ωB97M-V/SMD//B3LYP-D4 with no outer waters predicts that the aqueous equilibrium [Cu(H2O)4]⁺ + C6H4N3⁻ ⇌ [Cu(C6H4N3)(H2O)] + 3 H2O (ligand, in any protonation state: benzotriazole) (remark: this method missed its lab check; the method's mean absolute error on like measurements is 8.1 log units) has a log10 of the binding constant at 25 °C of 11.8 and a standard Gibbs energy of reaction at 25 °C of -67.5 kJ/mol.
r²SCAN-D4/SMD//B3LYP-D4 with 12 explicit outer waters gives the aqueous equilibrium [Ce(H2O)8]³⁺ + C2H4NO2⁻ ⇌ [Ce(C2H4NO2)(H2O)7]²⁺ + H2O (ligand, in any protonation state: glycinate) (remark: the same calculation in ωB97M-V/SMD missed its lab check; the method's mean absolute error on like measurements is 1.9 log units; Ce's f orbital was held fixed, which can move it by several kJ/mol) a log10 of the binding constant at 25 °C of 5.7.
ωB97M-V/C-PCM//B3LYP-D4 with no outer waters gives the aqueous equilibrium [Co(H2O)6]²⁺ + C3H5NO2S²⁻ ⇌ [Co(C3H5NO2S)(H2O)3] + 3 H2O (ligand, in any protonation state: L-cysteinate) (remark: the same calculation in ωB97M-V/SMD missed its lab check) a log10 of the binding constant at 25 °C of 29.4.
ωB97M-V/SMD//B3LYP-D4 with 12 explicit outer waters gives the complexation reaction [In(H<sub>2</sub>O)<sub>6</sub>]³⁺ + C<sub>6</sub>H<sub>15</sub>NO<sub>3</sub> = [In(C<sub>6</sub>H<sub>15</sub>NO<sub>3</sub>)(H<sub>2</sub>O)<sub>3</sub>]³⁺ + 3 H<sub>2</sub>O in water (ligand, in any protonation state: triethanolamine) (remark: this method missed its lab check; the method's mean absolute error on like measurements is 1.8 log units) a log10 of the binding constant at 25 °C of 7.4 and a standard Gibbs energy of reaction at 25 °C of -42.0 kJ/mol.
r²SCAN-D4/SMD//B3LYP-D4 with 12 explicit outer waters predicts that the conversion of [Cu(H<sub>2</sub>O)<sub>6</sub>]²⁺ to dissolved [Cu(HPO<sub>4</sub>)(H<sub>2</sub>O)<sub>4</sub>] in water with uptake of one HPO<sub>4</sub>²⁻ and loss of 2 H<sub>2</sub>O (ligand, in any protonation state: phosphate) (remark: the same calculation in ωB97M-V/SMD missed its lab check; the method's mean absolute error on like measurements is 1.9 log units) has a log10 of the binding constant at 25 °C of 8.2.
r²SCAN-D4/SMD//B3LYP-D4 with 12 explicit outer waters gives [Ir(NH<sub>3</sub>)<sub>3</sub>(H<sub>2</sub>O)<sub>3</sub>]³⁺(aq) + NH<sub>3</sub>(aq) ⇌ [Ir(NH<sub>3</sub>)<sub>4</sub>(H<sub>2</sub>O)<sub>2</sub>]³⁺(aq) + H<sub>2</sub>O (remark: the same calculation in ωB97M-V/SMD missed its lab check; the method's mean absolute error on like measurements is 1.9 log units) a log10 of the binding constant at 25 °C of 9.1.
LC-ωPBE-D3(BJ)/SMD//B3LYP-D4 with no outer waters gives [Au(H<sub>2</sub>O)<sub>4</sub>]³⁺ + C<sub>3</sub>H<sub>3</sub>N<sub>2</sub>⁻ ⇌ [Au(C<sub>3</sub>H<sub>4</sub>N<sub>2</sub>)(OH)(H<sub>2</sub>O)<sub>2</sub>]²⁺ + H<sub>2</sub>O in water (ligand, in any protonation state: pyrazole) (remark: the same calculation in ωB97M-V/SMD missed its lab check; the method's mean absolute error on like measurements is 8.8 log units) a log10 of the binding constant at 25 °C of 54.4.
ωB97M-V/SMD//B3LYP-D4 with no outer waters predicts that the aqueous equilibrium [Cu(C3H2O4)(H2O)3] + C3H2O4²⁻ ⇌ [Cu(C3H2O4)2(H2O)]²⁻ + 2 H2O (ligand, in any protonation state: malonate) (remark: this method missed its lab check; the method's mean absolute error on like measurements is 8.1 log units) has a log10 of the binding constant at 25 °C of 12.3 and a standard Gibbs energy of reaction at 25 °C of -70.4 kJ/mol.
r²SCAN-D4/SMD//B3LYP-D4 with no outer waters gives the aqueous equilibrium [Ce(H2O)8]³⁺ + HPO4²⁻ ⇌ [Ce(HPO4)(H2O)8]⁺ (ligand, in any protonation state: phosphate) (remark: the same calculation in ωB97M-V/SMD missed its lab check; the method's mean absolute error on like measurements is 8.8 log units; Ce's f orbital was held fixed, which can move it by several kJ/mol) a log10 of the binding constant at 25 °C of 15.9.
PBE0-D3(BJ)/SMD//B3LYP-D4 with no outer waters predicts that the binding of the H<sub>3</sub>SiO<sub>4</sub>⁻ anion to [Cd(H<sub>2</sub>O)<sub>7</sub>]²⁺ yielding [Cd(H<sub>3</sub>SiO<sub>4</sub>)(H<sub>2</sub>O)<sub>5</sub>]⁺ + 2 H<sub>2</sub>O in water (ligand, in any protonation state: silicate) (remark: the same calculation in ωB97M-V/SMD missed its lab check; the method's mean absolute error on like measurements is 8.8 log units) has a log10 of the binding constant at 25 °C of 10.6.
r²SCAN-D4/SMD//B3LYP-D4 with 12 explicit outer waters gives the reaction of [Hg(H<sub>2</sub>O)<sub>6</sub>]²⁺ with C<sub>3</sub>H<sub>4</sub>N<sub>2</sub> in water to give [Hg(C<sub>3</sub>H<sub>4</sub>N<sub>2</sub>)(H<sub>2</sub>O)<sub>5</sub>]²⁺ and H<sub>2</sub>O (ligand, in any protonation state: imidazole) (remark: the same calculation in ωB97M-V/SMD missed its lab check; the method's mean absolute error on like measurements is 1.9 log units) a log10 of the binding constant at 25 °C of 6.4.
LC-ωPBE-D3(BJ)/SMD//B3LYP-D4 with no outer waters gives the reaction of [Mg(H<sub>2</sub>O)<sub>6</sub>]²⁺ with NH<sub>3</sub> in water to give [Mg(NH<sub>3</sub>)(H<sub>2</sub>O)<sub>5</sub>]²⁺ and H<sub>2</sub>O (remark: the same calculation in ωB97M-V/SMD missed its lab check; the method's mean absolute error on like measurements is 8.8 log units) a log10 of the binding constant at 25 °C of 2.4.